When the first transition state in the aqueous cleavage of the Si-C bond of Si(OSiH3)(OH)2-CH3 (a cluster model of a low-k organosilicate) by two HF (3 further explicit waters, etchant at 1 mol/L, its parts already together, associative path; at this point: Si-F forms and 2 H transfers) is calculated with ωB97M-V/SMD//B3LYP-D4, the Si-C Wiberg bond order (bond to the leaving group) is 0.80, the q_IAO(central Si) is 1.80 e, the intrinsic atomic orbital (IAO) charge of the departing carbon is -0.92 e and the Si-F Wiberg bond order (forming bond) is 0.23. We ran ωB97M-V/SMD//B3LYP-D4 on the second transition state in the aqueous cleavage of the Si-C bond of Si(OH)3-CH2Si(OH)3 (a cluster model of SiC or SiCO) by water (3 further explicit waters, in pure water, associative path; at this point: Si-C breaks and 3 H transfers) and found that its Si-C Wiberg bond order (bond to the leaving group) is 0.18, its q_IAO(central Si) is 1.89 e and its intrinsic atomic orbital (IAO) charge of the departing carbon is -1.27 e. We ran ωB97M-V/SMD//B3LYP-D4 on the third transition state in the aqueous cleavage of the Si-C bond of SiF3-CH2NH2 (a cluster model of a low-k film, as made or after a plasma) by OH⁻ (3 further explicit waters, etchant at 1 mol/L, associative path; at this point: Si-C breaks and H transfer) and found that its Si-C Wiberg bond order (bond to the leaving group) is 0.18, its q_IAO(central Si) is 1.94 e and its intrinsic atomic orbital (IAO) charge of the departing carbon is -0.68 e.